Calculated properties

When C on O's site next to interstitial H in monoclinic HfO2 (P21/c) (in its lowest form at each charge) is calculated with DD-r2SCAN (remark: its two charges lie on unlike sites or axes; not checked against measurements), the transition level ε(+1/-1) measured from the VBM is 3.33 eV, the ∂(ε(+1/-1) − E_VBM)/∂P is 18 meV/GPa and the pressure coefficient of EC − ε(+1/-1) is -10 meV/GPa. When I on C's site in 4H-SiC (P63mc) (on the 2b site with 4 Si neighbours at a mean 1.88 Å) is calculated with HSE06 (remark: the host's gap may be too narrow), the transition level ε(+3/+2) measured from the VBM is 1.75 eV, the transition level ε(+3/+2) measured down from the CBM is 1.38 eV, the acceptor ionization energy (0/-1) is 2.75 eV and the transition level ε(0/-1) measured down from the CBM is 0.39 eV.